Computed values

crystal & symmetry & case & functional & volume [Å³/atom] \\
\hline
Co$_{2}$NiPt & C2/m, monoclinic & biaxial ε$_{∥}$ = +1.2%, (001) plane & DFT (PBEsol) & 11.9 \\